Calculated properties

According to r²SCAN+U, Sr3Fe3W2O12 (C2, #5) has a mass density of 6.67 g/cm^3 and an E_compound − E_competing phases of 51 meV per atom.